First-principles data

## monoclinic Cr$_{4}$O$_{5}$(OH)$_{3}$ (space group Pm)
r²SCAN+U results
largest site-resolved magnetic moment: 2.41 μ_B
ferromagnetic stabilization energy relative to the lowest competing magnetic order: 7 meV per magnetic atom

## rhombohedral GaSiS (space group R-3m)
DFT-HSE06 results
computed VBM–CBM gap: 1.85 eV

## tetragonal RbDySe$_{4}$ (space group P4/nbm)
DFT-r2SCAN results
crystal density: 5.53 g/cm³
energy relative to the most stable decomposition products: 1 meV atom⁻¹

## cubic Sr$_{2}$CdPb (space group Fm-3m)
DFT-r2SCAN results
total magnetic moment per atom: 0.00 μ_B/atom

## triclinic Cs$_{3}$Ni$_{2}$AsO$_{2}$(AsO$_{4}$)$_{2}$ (space group P1)
r²SCAN+U results
crystal density: 4.57 g/cm³
energy relative to the most stable decomposition products: 27 meV atom⁻¹

## hexagonal lanthanum sesquioxide (space group P-3m1)
BEEF-vdW results
formation energy: -3.46 eV per atom
observed: formation enthalpy = -1794 kJ/mol (A-type)

## cubic CuBeAs (space group F-43m)
r²SCAN+rVV10 results
crystal density: 5.79 g/cm³
energy relative to the most stable decomposition products: 184 meV atom⁻¹
cohesive energy of the solid: 3.66 eV per atom

## hexagonal Ti$_{2}$MoN$_{3}$ (space group P-62m)
DFT-r2SCAN results
crystal density: 6.64 g/cm³
cohesive energy of the solid: 6.23 eV per atom
electronic density of states at the Fermi level N(E$_{F}$): 0.55 per eV per atom

## Y2Pt2Sn (space group P4/mbm)
DFT-PBE results
V/N: 22.3 A^3/atom

## orthorhombic NiVF$_{4}$ (space group Cmmm)
r²SCAN+U results
V/N: 11.8 A^3/atom

## triclinic CsB$_{2}$F$_{7}$ (space group P1)
DFT-PBE results
total magnetic moment per atom: 0.00 μ_B/atom

## triclinic CdFeF$_{6}$ (space group P-1), element: Li
r²SCAN+U results
computed energy gap E$_{g}$ of the lithium-filled host: 3.71 eV

## tetragonal Cs$_{3}$AuSn$_{2}$ (space group I-42m)
DFT-HSE06 results
computed direct gap E$_{g}$^dir: 1.26 eV

## orthorhombic Ba$_{2}$HfReO$_{6}$ (space group Pmma)
DFT-r2SCAN results
formation energy: -2.96 eV per atom

## tetragonal YMnSi (space group P4/nmm)
DFT-r2SCAN results
shear modulus: 66 GPa
E: 158 GPa

## MnCuZn2Sb2 (space group P-4m2)
DFT-r2SCAN results
B$_{0}$: 72 GPa

## cubic Ba$_{3}$BiCl$_{3}$ (space group Pm-3m)
r²SCAN+rVV10 results
crystal density: 4.10 g/cm³
cohesive energy of the solid: 4.10 eV per atom

## monoclinic Lu$_{2}$Mn$_{3}$RuSi$_{4}$ (space group C2/m)
DFT-r2SCAN results
largest site-resolved magnetic moment: 3.22 μ_B
saturation magnetisation μ_0M_s: 0.02 T
absolute spin polarisation at the Fermi level: 2 %
ferromagnetic stabilization energy relative to the lowest competing magnetic order: -32 meV per magnetic atom

## hexagonal V$_{2}$BP (space group P6$_{3}$/mmc)
DFT-r2SCAN results
B$_{0}$: 211 GPa

## CaGa2 (space group I41/amd)
DFT-r2SCAN results
computed VBM–CBM gap: 0.00 eV

## hexagonal ScPtAl (space group P-62m)
DFT-r2SCAN results
crystal density: 8.43 g/cm³
energy relative to the most stable decomposition products: 35 meV atom⁻¹
cohesive energy of the solid: 5.63 eV per atom
electronic density of states at the Fermi level N(E$_{F}$): 0.57 per eV per atom

## tetragonal BaAgP (space group I4$_{1}$md)
r²SCAN+rVV10 results
crystal density: 5.95 g/cm³
energy relative to the most stable decomposition products: 36 meV atom⁻¹
cohesive energy of the solid: 3.84 eV per atom

## tetragonal Ac$_{2}$MgO$_{4}$ (space group I4/mmm)
r²SCAN+U+rVV10 results
crystal density: 8.07 g/cm³

## tetragonal EuBeF$_{4}$ (space group I4$_{1}$/amd)
r²SCAN+U, with Eu²⁺ and U = 5 eV results
bottom of the unoccupied 4f states (r2SCAN+U): 15.6 eV
position of the highest occupied 4f level (r2SCAN+U): 4.7 eV